HISS predicts that a C dangling bond (backed by three Si) near the interface of SiO2 on the polar faces of 4H-SiC (0.8 Å into the 4H-SiC from interface 2, the C face, (000-1), of 4H-SiC against SiO2, total charge 0, reaction: among the atoms of C• + HCl, a step that breaks Cl-H and forms Si-Cl and O-H) (remark: one path at one site in one model; a more direct path may be much lower; not checked against measurements) has an ETS − E(DB⁰) − E(HCl, gas) of 2.00 eV.